Computed values

[r2SCAN meta-GGA] Zr4SnSb7 [Pm]: formation energy = -0.6 eV per atom
[r2SCAN meta-GGA] tetragonal InPt5Sc4 [No. 123]: formation energy = -1.2 eV per atom
[r2SCAN meta-GGA] hexagonal Fe3LaSi2 [No. 194]: formation energy = -0.5 eV per atom
[r2SCAN meta-GGA] BaPd(NO2)4·H2O [P21/c]: formation energy = -0.8 eV per atom
[r2SCAN meta-GGA] tetragonal GdBaB12 [No. 123]: formation energy = -0.5 eV per atom
[r2SCAN meta-GGA] Pd3Se2 [C2/c]: formation energy = -0.2 eV per atom
[r2SCAN+rVV10] triclinic C13H14CuN4O2S [No. 2]: formation energy = -0.1 eV per atom
[r2SCAN+rVV10] triclinic C2H12Cl4N6Zn [No. 2]: formation energy = -0.6 eV per atom
[r2SCAN meta-GGA] Pd4Ag3 [I4/mmm]: formation energy = 0.0 eV per atom
[r2SCAN meta-GGA] tetragonal Al4Au3Sr2Si [No. 115]: formation energy = -0.6 eV per atom
[r2SCAN meta-GGA] orthorhombic Na2SiN2 [No. 60]: formation energy = -0.8 eV per atom
[r2SCAN meta-GGA] cubic Co4NiCuSe8 [No. 216]: formation energy = -0.4 eV per atom
[r2SCAN meta-GGA] Ba6IrAgAu2 [R3]: formation energy = -0.4 eV per atom
[r2SCAN meta-GGA] triclinic GaLu5S9 [No. 2]: formation energy = -2.1 eV per atom
[r2SCAN meta-GGA] tetragonal Pd3RhCa4 [No. 123]: formation energy = -0.6 eV per atom
[r2SCAN meta-GGA] V6RhSn [Pm-3]: formation energy = -0.2 eV per atom
[r2SCAN+U] orthorhombic Co2CaO4 [No. 63]: formation energy = -1.8 eV per atom
[r2SCAN meta-GGA] tetragonal ZnPt6Cr [No. 123]: formation energy = -0.4 eV per atom
[r2SCAN meta-GGA] tetragonal Fe12Sc [No. 139]: formation energy = 0.0 eV per atom
[r2SCAN+rVV10] monoclinic PdCd2Cl6 [No. 15]: formation energy = -1.1 eV per atom
[r2SCAN meta-GGA] RbNa(BH4)2 [P3m1]: formation energy = -0.4 eV per atom
[r2SCAN meta-GGA] orthorhombic Rh5NiMn2 [No. 55]: formation energy = -0.2 eV per atom
[r2SCAN+rVV10] rhombohedral UHSeS [No. 160]: formation energy = -1.1 eV per atom
[r2SCAN+rVV10] KNaSnBr6 [P-31c]: formation energy = -1.3 eV per atom
[r2SCAN meta-GGA] monoclinic Pu2O5 [No. 15]: formation energy = -3.0 eV per atom
[r2SCAN meta-GGA] Ba4NiAu [C2/c]: formation energy = -0.2 eV per atom
[r2SCAN meta-GGA] hexagonal Pt7Ca10Si3 [No. 193]: formation energy = -1.0 eV per atom
[r2SCAN meta-GGA] orthorhombic Sn2CoY6 [No. 44]: formation energy = -0.5 eV per atom
[r2SCAN meta-GGA] orthorhombic Sn4Au4Y3 [No. 71]: formation energy = -0.7 eV per atom
[r2SCAN meta-GGA] MgNi6Ga6 [Immm]: formation energy = -0.4 eV per atom
[r2SCAN meta-GGA] hexagonal CoWP [No. 189]: formation energy = -0.4 eV per atom
[r2SCAN+U+rVV10] monoclinic potassium hexachlorotungstate(V) [No. 15]: formation energy = -1.3 eV per atom; vs measured: KWCl6 (phase not stated): formation enthalpy = -996 kJ/mol (single crystal)